{"formula": "CdLuCsTe3", "sg": "Cmcm", "case": "temperature: 300, bands: hse06, carriers: electrons, doping: 19", "xc": "perturbation theory (r2SCAN)", "electronic permittivity, as AMSET was given it": 6.1}
{"formula": "yttrium diselenide", "sg": "P4/nmm", "xc": "r2SCAN", "volume [Å³ per atom]": 23}